Calculated properties

| Compound | Space group | System | measured | Theory | Remark | Result |
|---|---|---|---|---|---|---|
| trigonal Zn6SeTe5 | P-3m1 | - | - | PBE | - | volume 23.7 Å³ per atom |
| monoclinic Fe2Cr3CoO8 | Cm | - | - | PBE+U | - | volume 11.0 Å³ per atom |
| orthorhombic Nb2MoSi6 | C222 | under biaxial strain of -2.25% in the (001) plane | - | MACE-MPA-0 (machine-learned potential) | - | volume 13.8 Å³ per atom |
| CuAu-type InGaAs2 | - | - | - | r2SCAN | - | volume 25.5 Å³ per atom |
| monoclinic Si4GeSn3 | P2 | - | - | r2SCAN | - | formation energy 0.14 eV per atom |
| trigonal SnSi4C5 | P3m1 | - | - | PET-OMAD-S (machine-learned potential) | without LO-TO splitting | highest zone-center phonon frequency 902 cm⁻¹ |
| monoclinic Ti7NiSi8 | Cm | under biaxial strain of -1.5% in the (001) plane | - | PBE | - | energy relative to the unstrained cell 4.694 meV/atom; mean in-plane stress, positive in tension -3.427 GPa |
| InGaNAs | R3m | - | - | PBE | without LO-TO splitting | highest zone-center phonon frequency 522 cm⁻¹ |
| cubic cesium lead chloride | - | +1.6% (001) biaxial strain, out-of-plane dimension fixed | - | PBE | - | energy relative to the unstrained cell 2.894 meV/atom; mean in-plane stress, positive in tension 0.833 GPa |
| hexagonal Zn6GaSb | P-6m2 | - | - | rev-vdW-DF2 | doubtful: it includes the strain energy of another functional's geometry | formation energy 0.12 eV per atom |
| HfWO4 | P4/mmm | +0.75% uniaxial strain along [001] | - | MACE-MPA-0 (machine-learned potential) | - | volume 10.9 Å³ per atom |
| orthorhombic W3MoS8 | Pmm2 | - | - | rev-vdW-DF2 | - | formation energy -0.99 eV per atom |
| 4H-silicon carbide | - | under biaxial strain of +0.8% in the (11-20) plane | unstrained SiC (4H, P63mc): band gap 3.26 eV (indirect) | PBE+rVV10L | - | calculated band gap 2.08 eV |
| monoclinic InGa3Al2N6 | Cm | - | - | LDA | doubtful: it includes the strain energy of another functional's geometry | formation energy -0.91 eV per atom |
| monoclinic PtNi3Si4 | Pm | - | - | SCAN | - | density of states within about 0.2 eV of the Fermi level 0.282 states/eV per atom |
| tetragonal LiCu2P2 | I4/mmm | - | - | PBEsol | - | density of states within about 0.2 eV of the Fermi level 0.189 states/eV per atom; Drude plasma energy (mean over directions) 4.869 eV; Drude plasma energy (in the basal plane) 4.807 eV; Drude plasma energy (along c) 4.992 eV; resistivity times mean free path, ρλ (mean over directions) 17.10 10⁻¹⁶ Ω m²; resistivity times mean free path, ρλ (in the basal plane) 17.47 10⁻¹⁶ Ω m² |